LDA predicts that L12 Ni₃Fe (#221) (at 5 GPa) has an average DOS within approximately ±0.2 eV of the Fermi level of 0.812 states/eV per atom, a Fermi velocity averaged over the Fermi surface of 2.686 10⁵ m/s, an electron spin polarization in an energy window around E_F of -60.44 % and a max. atomic spin moment m_s of 2.731 Bohr magnetons. Experiment gives Ni3Fe (Pm-3m) at ambient pressure an ordered moment of 3 μB (for Fe, ordered alloy, approximate value, neutron scattering).